Computed values

Within r2SCAN+D3(BJ), YAlF6 [#225] (remark: without LO-TO splitting) is found to have an ω_max(Γ) of 664 cm^-1.

Ge3As4 [P-43m] was studied in r²SCAN (remark: without LO-TO splitting), where its ω_max(Γ) equals 279 cm^-1.

Within GGA-PBEsol, Pb5Se7 [#12] (in the unit cell of Sn5Se7) (remark: without LO-TO splitting) is found to have an ω_max(Γ) of 170 cm^-1.

TiPtS2Se2 [P-3m1] (at 4.5 GPa) was studied in rVV10 (remark: without LO-TO splitting), where its ω_max(Γ) equals 336 cm^-1.